According to HSE06-D3(BJ)//r2SCAN+rVV10, the reaction [C2F3O2]* + Ru(EtCp)2 → EtCp* + [C2F3O2]Ru(EtCp) (Ru(EtCp)2 = bis(ethylcyclopentadienyl)ruthenium) at a full inhibitor layer of CF3COOH (bound by CF3COOH + OH* → C2O2F3* + H2O; 3.4 per nm²) on a-SiO2 with a surface OH coverage of 4.1 per nm² (supercell area of 1.45 nm²) (remark: not checked against measurements; crowded by its periodic images; from a constrained structure, not a true saddle; one patch of a glass that a learned potential made; the slab has a lower form) has an activation barrier (from the adsorbed state) of 3.73 eV. At the HSE06-D3(BJ)//r2SCAN+rVV10 level, the reaction Si2H6(g) + Cl* → SiH3* + SiH3Cl(g) (exchange with a surface group; the two bonds swap partners) at a surface Si atom on (2×1) phase of Cl-covered Si(001) (surface supercell of 2.36 nm²) (remark: not checked against measurements) shows an activation barrier (from the adsorbed state) of 2.33 eV, a transition-state energy (relative to the separated reactants) of 2.05 eV and a reverse barrier (from the adsorbed products) of 2.35 eV.